DFT results

Task: estimate the PBEsol result for Y4SnPTe2 (P2/m).
Answer: formation energy -1.36 eV atom⁻¹

Task: estimate the PBEsol result for monoclinic FeCo₂Pt₄Ni (P2/m) (-0.5% biaxial strain in the (100) plane).
Answer: density of electronic states g(E) within roughly 0.2 eV on either side of the Fermi level 1.139 states/eV per atom, spin polarisation of the electronic states near the Fermi level -55.94 %, largest on-site spin moment 2.850 μ_B, strain-induced change in total energy 0.879 meV/atom and average in-plane stress (σxx + σyy)/2 (tensile > 0) -2.121 GPa

Q: What does rev-vdW-DF2 give for TaW3S7Te (P3m1) (+3% uniaxial strain along [11-20])?
A: The density of electronic states g(E) within roughly 0.4 eV on either side of the Fermi level is 0.213 states/eV per atom, the strain-induced change in total energy is 9.763 meV/atom and the uniaxial stress σ (positive in tension) is 5.332 GPa.

Q: What does mBJ give for NaBiTi2O6 (R3)?
A: The electron effective mass m* is 1.74 m_0.